crystal & symmetry & case & functional & remark & result & experiment \\
\hline
CdPbBr$_4$ & P2/m & - & GLLB-SC & - & hole mass (harmonic mean over directions) 1.242 m_e & - \\
perovskite ZrBaS$_3$ & Pnma & - & PBEsol & - & hole mass (harmonic mean over directions) 0.437 m_e & - \\
ordered Sc$_{0.25}$In$_{0.5}$Al$_{0.25}$N & P4mm & uniaxial strain ∥ [110]: +2.4% & MS2 & - & hole mass (harmonic mean over directions) 0.689 m_e & - \\
BaCaTi2O6 & P4/mmm & +1.5% biaxial strain in the (110) plane & GLLB-SC & - & hole mass (harmonic mean over directions) 1.595 m_e & - \\
AuSbSSe & R3m & under 3 GPa pressure & PBEsol+D3 & - & hole mass (harmonic mean over directions) 0.572 m_e & - \\
ordered In$_{1.5}$Ga$_{0.5}$O$_3$ & R3 & - & PBEsol & doubtful & hole mass (harmonic mean over directions) 1.676 m_e & - \\
ordered Mg$_{0.4}$Zn$_{0.6}$O & R3m & uniaxial strain ∥ [0001]: -3% & mBJ & - & hole mass (harmonic mean over directions) 1.405 m_e & - \\
ordered W$_{0.5}$Mo$_{0.5}$S$_{1.5}$Se$_{0.5}$ & P3m1 & (0001) in-plane biaxial strain of +2% & rev-vdW-DF2 & - & hole mass (harmonic mean over directions) 0.627 m_e & - \\
AlScHf2O7 & C2 & - & optB88-vdW & doubtful & hole mass (harmonic mean over directions) 2.529 m_e & - \\
As$_2$Se$_3$ & - & sheet & PBE & - & hole mass (harmonic mean over directions) 0.380 m_e & - \\
ScCsTl$_2$F$_6$ & I4/m & under 8 GPa pressure & LAK & doubtful & hole mass (harmonic mean over directions) 1.947 m_e & - \\
theta-Al2O3 & C2/m & +2% biaxial strain in the (001) plane, other dimensions held & revPBE+D3(BJ) & - & hole mass (harmonic mean over directions) 4.119 m_e; energy relative to the unstrained cell 10.28 meV/atom; mean in-plane stress, positive in tension 8.518 GPa & - \\
WSSe & - & sheet, -2% equibiaxial in-plane strain & r2SCAN & - & hole mass (harmonic mean over directions) 0.466 m_e; energy relative to the unstrained cell 13.91 meV/atom; mean in-plane stress, positive in tension -3.739 N/m & - \\
Rb2AgInCl6 double perovskite & Fm-3m & -0.5% biaxial strain in the (001) plane & r2SCAN & doubtful & hole mass (harmonic mean over directions) 0.677 m_e & - \\
ordered GeS$_{0.25}$Se$_{0.25}$Te$_{0.5}$ & Pm & (001) in-plane biaxial strain of -1% & rev-vdW-DF2 & - & hole mass (harmonic mean over directions) 0.411 m_e; energy relative to the unstrained cell 1.581 meV/atom; mean in-plane stress, positive in tension -0.934 GPa & - \\
TaAlBa$_2$O$_6$ & P4/mmm & in the Sr$_2$AlTaO$_6$ lattice & PBEsol & doubtful & hole mass (harmonic mean over directions) 1.325 m_e & - \\
AlInO$_3$ & R-3c & - & r2SCAN & - & hole mass (harmonic mean over directions) 1.866 m_e & - \\
MnI$_2$ & C2/m & uniaxial strain ∥ [010]: +0.8% & rev-vdW-DF2 & - & hole mass (harmonic mean over directions) 0.667 m_e; largest spin moment on one atom 4.298 μB; energy relative to the unstrained cell 0.270 meV/atom; uniaxial stress, positive in tension 0.341 GPa & unstrained MnI2 (CdI2 type, P-3m1): ordered moment = 4.6 μB (for Mn, helimagnetic phase) \\
Ag$_2$CaGeO$_4$ & I-42m & uniaxial strain ∥ [100]: +2.4% & LDA & - & hole mass (harmonic mean over directions) 0.762 m_e; energy relative to the unstrained cell 0.906 meV/atom; uniaxial stress, positive in tension 0.871 GPa & - \\
Ti$_2$HfBa$_3$O$_9$ & P4/mmm & under 3 GPa pressure & LDA & doubtful & hole mass (harmonic mean over directions) 1.149 m_e & - \\
ordered Ga$_{0.75}$Al$_{0.25}$N & Pm & under 16 GPa pressure & r2SCAN & - & hole mass (harmonic mean over directions) 0.566 m_e & - \\
Pb4Se3Te & P4mm & - & rev-vdW-DF2 & doubtful: the gap is so narrow that the bands may be inverted & hole mass (harmonic mean over directions) 0.229 m_e & - \\
CdNa$_2$Se$_2$O$_6$ & R-3m & - & r2SCAN & - & hole mass (harmonic mean over directions) 4.644 m_e & - \\
BiCuO$_2$ & P3m1 & - & PBE+D3 & doubtful & hole mass (harmonic mean over directions) 1.665 m_e & - \\